Simulation summary

compound  theory  remark  theoretical bandgap with tail states [eV]
amorphous Mg0.52Si0.38Ta0.1O0.77N0.51  HSE06  a learned potential made the glass  3.78
amorphous MgO–Al2O3–SiO2 (71.1 mol% MgO, 11.1 mol% Al2O3, 17.8 mol% SiO2)  HSE06  a learned potential made the glass  4.87
amorphous Si0.68Al0.26Ti0.06O1.63N0.16  HSE06  a learned potential made the glass  3.97
amorphous Al0.5Si0.38La0.12O1.45N0.16  HSE06  a learned potential made the glass  4.88
amorphous Si0.57Ta0.43O1.84N0.25  HSE06  a learned potential made the glass  3.92
amorphous La2O3–SiO2–TiO2 (31.6 mol% La2O3, 61.8 mol% SiO2, 6.6 mol% TiO2)  HSE06  a learned potential made the glass  5.31
amorphous Si57Sc29Al14 oxynitride with 21% N  r2SCAN  a learned potential made the glass  3.56
amorphous SiO2–Al2O3–TiO2 (74.3 mol% SiO2, 19.8 mol% Al2O3, 6 mol% TiO2)  HSE06  a learned potential made the glass  5.24